ThPd (#62) | PET-MAD-S 1.6 (machine-learned potential) | min. optical phonon freq. at Γ (imag. as negative): 38.12 cm-1
Pt₂Pd (#164), neutral antisite Pt on the Pd sublattice, supercell of 27 atoms | DFT (PBE) (remark: doubtful) | near-Fermi-level density of states (DOS, window half-width ≈ 0.4 eV): 1.567 states/eV per atom
Ni, (0001)-oriented slab, ~12 Å thick, outermost Ni replaced by Au | DFT-LDA | magnetic moment: 0.4 μB per atom
Sr₂Ca₂Al₆O₁₃ (#42) | DFT (PBE) (remark: doubtful: it includes the strain energy of another functional's geometry) | enthalpy of mixing ΔH_mix from the I4̄3m end members Ca₄Al₆O₁₃ and Sr₄Al₆O₁₃: 4.358 meV/atom
Cr₃Fe₃Ge₂ (#187), neutral Cr vacancy defect, supercell of 24 atoms | DFT (PBE) (remark: doubtful) | near-Fermi-level density of states (DOS, window half-width ≈ 0.4 eV): 1.039 states/eV per atom | degree of spin polarisation around EF: -5.62 % | total spin magnetic moment of the cell: 15.55 μ_B | maximum local spin moment: 2.025 μ_B
B2 TiCo (#221) | DFT (PBE) | magnetic moment: 0.4 μB per atom
ZrTaS₄ (#164) | r2SCAN meta-GGA | near-Fermi-level density of states (DOS, window half-width ≈ 0.4 eV): 0.305 states/eV per atom
BiSb₃Se₆, isolated sheet | DFT (PBEsol) | ionization energy: 5.5 eV